Simulation summary

Crystal & System & Functional & Remark & Result \\
\hline
a free-standing (001) film of 6 cation layers cut from monoclinic (P21/c) ZrO2 & 1×2 cell, bare & one-shot HSE06 on r2SCAN+rVV10 orbitals and geometries & this method missed its lab check; the k-mesh can miss a band edge & ionisation potential from the bulk valence band maximum averaged over the two faces 8.64 eV \\
freestanding HfO$_{2}$ membrane with (001) faces and 6 cation layers, derived from the tetragonal P42/nmc polymorph & indexed on a 3.6 × 3.6 × 5.2 Å cell, at +1.5% biaxial strain, bare & r2SCAN+rVV10 & not checked against measurements; it may have no barrier to the lower form; only metastable; the k-mesh can miss a band edge & ionisation energy I (mean of top and bottom faces) 7.55 eV; depth of the conduction band minimum below the vacuum level, averaged over both faces 3.02 eV; calculated band gap (counting any surface states) 4.5 eV \\
freestanding (111)-oriented monoclinic Hf$_{0.5}$Zr$_{0.5}$O$_{2}$ (P21/c) thin film with a thickness of 2 cation layers & Hf and Zr in alternate planes, with 4 × (O replaced by 2 F) on each face per 49 Å² cell & one-shot HSE06 on r2SCAN+rVV10 orbitals and geometries & this method missed its lab check; it may have no barrier to the lower form; only metastable; the k-mesh can miss a band edge & bulk-based ionization potential (IP) of the surface with higher E$_{vac}$ 10.83 eV; E$_{vac}$ − E$_{VBM}$(bulk) on the side with the lower vacuum level 10.80 eV \\